Computed values

1. amorphous 59ZrO2-41SiO2 (mol%): r2SCAN with HSE06's shift (remark: a learned potential made the glass) theoretical Tauc band gap 5.47 eV, n(633 nm) 1.884
2. amorphous 60ZrO2–27SiO2–13SrO (mol%): r2SCAN with HSE06's shift (remark: a learned potential made the glass) theoretical Tauc band gap 5.44 eV, n(633 nm) 1.955
3. amorphous Hf0.93Al0.07O0.962N0.669: r2SCAN with HSE06's shift (remark: a learned potential made the glass) theoretical Tauc band gap 3.44 eV, n(633 nm) 2.375
4. amorphous 45.7HfO2–40ZrO2–14.3Al2O3 (mol%): r2SCAN with HSE06's shift (remark: a learned potential made the glass) theoretical Tauc band gap 5.38 eV, n(633 nm) 2.044
5. amorphous Si95Al5 oxynitride with 53% N: r2SCAN with HSE06's shift (remark: a learned potential made the glass) theoretical Tauc band gap 5.35 eV, n(633 nm) 1.794
6. amorphous Ge42Ga23Se35: r2SCAN with HSE06's shift (remark: a learned potential made the glass; this method failed a lab check: Tauc gap, between like materials) theoretical Tauc band gap 0.707 eV
7. amorphous 50.4Bi2O3–49.6SiO2 (mol%): r2SCAN with HSE06's shift (remark: a learned potential made the glass) theoretical Tauc band gap 3.74 eV, n(633 nm) 2.139
8. amorphous Ta44Si29Al21Ti6 oxide: r2SCAN with HSE06's shift (remark: a learned potential made the glass) theoretical Tauc band gap 4.71 eV, n(633 nm) 1.803
9. amorphous 49.3Ta2O5–50.7ZrO2 (mol%): r2SCAN with HSE06's shift (remark: a learned potential made the glass) theoretical Tauc band gap 4.80 eV, n(633 nm) 2.161
10. amorphous Hf0.68Zr0.17Al0.1Si0.05O0.78N0.78: r2SCAN with HSE06's shift (remark: a learned potential made the glass) theoretical Tauc band gap 3.23 eV, n(633 nm) 2.436
11. amorphous 68.2ZrO2–17.6La2O3–14.1SiO2 (mol%): r2SCAN with HSE06's shift (remark: a learned potential made the glass) theoretical Tauc band gap 5.27 eV, n(633 nm) 2.069
12. amorphous Si70Al30 oxynitride with 56% N: r2SCAN with HSE06's shift (remark: a learned potential made the glass) theoretical Tauc band gap 4.90 eV, n(633 nm) 1.848
13. amorphous 51HfO2-29ZrO2-20SiO2 (mol%): r2SCAN with HSE06's shift (remark: a learned potential made the glass) theoretical Tauc band gap 5.45 eV, n(633 nm) 1.994
14. amorphous 87.6HfO2–12.4Y2O3 (mol%): r2SCAN with HSE06's shift (remark: a learned potential made the glass) theoretical Tauc band gap 5.46 eV, n(633 nm) 2.057
15. amorphous Hf41Zr39Al20 oxide: r2SCAN with HSE06's shift (remark: a learned potential made the glass) theoretical Tauc band gap 5.33 eV, n(633 nm) 2.067
16. amorphous ZrO0.819N0.787: r2SCAN with HSE06's shift (remark: a learned potential made the glass) theoretical Tauc band gap 3.00 eV, n(633 nm) 2.605